SiGe₅N₈ (space group Pm) | PBEsol | shortest distance from Si to its first shell of neighbours 1.738 Å | longest distance from Si to its first shell of neighbours 1.781 Å
ThCr2Si2-type Ir₂YSi₂, P = 6 GPa | LDA (remark: doubtful) | shortest distance from Si to its first shell of neighbours 2.338 Å | longest distance from Si to its first shell of neighbours 2.357 Å
SiCO₄ (space group P2) | PBEsol | shortest distance from Si to its first shell of neighbours 1.608 Å | longest distance from Si to its first shell of neighbours 1.642 Å
Pd₃CoSi₄ (space group Pm) | PBEsol | shortest distance from Si to its first shell of neighbours 2.299 Å | longest distance from Si to its first shell of neighbours 2.853 Å